Calculated properties

## loss of one H atom from adsorbed CH2C(C)O to the Mo(110) surface, leaving CHC(C)O* and H*
rev-vdW-DF2 results
C–H distance in the transition state, breaking bond: 1.67 Å
transition-state imaginary-mode wavenumber with immobile slab atoms, sign dropped: 1045 cm-1
Bader charge on the adsorbate in the transition state (net): -2.03 e
ΔZPE‡ (forward): -0.19 eV

## reaction Ru(EtCp)(dmpd)* + O* → Ru(CH3C(CH2)CHC(CH2)CH2)(EtCp)* + OH* on Ru(10-15), dmpd: 2,4-dimethylpentadienyl
rev-vdW-DF2 results
remark: the barrier may be too low, as DFT didn't follow the whole path; the barrier may be far too high, as the path may not begin at the reactant's lowest pose
C–H distance in the transition state, breaking bond: 1.59 Å
length of the forming H-O bond in the transition state: 1.10 Å
transition-state imaginary-mode wavenumber with immobile slab atoms, sign dropped: 613 cm-1
Bader charge on the adsorbate in the transition state (net): -1.57 e
ΔZPE‡ (forward): -0.26 eV